* (112̄0)-oriented La₃GeS₂ surface [P3̄m1], film 8.5 angstroms in thickness: r2SCAN+SOC work function 2.8 eV
* (112̄0)-oriented HgGeSe surface [P3m1], film 3.9 angstroms in thickness: DFT-PBEsol ionization potential 4.9 eV
* ordered K₀.₅Na₀.₅CuTe [P3̄m1], tellurium-site antimony (SbTe), 1 out of 8: DFT-PBEsol (remark: doubtful) theoretical widest gap near the Fermi level 0.418 eV
* K2Cu3Ge5O14 [P-1], In substituting for Ge (site 3 of 3), 1 in 5: r2SCAN+rVV10 (remark: doubtful) substitution energy 2.0 eV
* (100)-oriented Ti₂TaMo₆ surface [C2/m], film 7.7 angstroms in thickness: DFT-HSE06 density of states within about 0.2 eV of the Fermi level 0.729 states/eV per atom
* Ta₄Re₃Ir [Pmmm]: DFT (LDA) volume 16 Å³ per atom
* WPdAu₃ [Cm]: DFT-r2SCAN density of states within about 0.4 eV of the Fermi level 0.815 states/eV per atom, energy of mixing from WPd4 and WAu4 in the I4/m structure -54.94 meV/atom
* Pt₇Ag₅ [C2/m], neutral missing silver atom (VAg) (site 3 of 3), 36-atom simulation cell: DFT-PBEsol density of states within about 0.4 eV of the Fermi level 0.703 states/eV per atom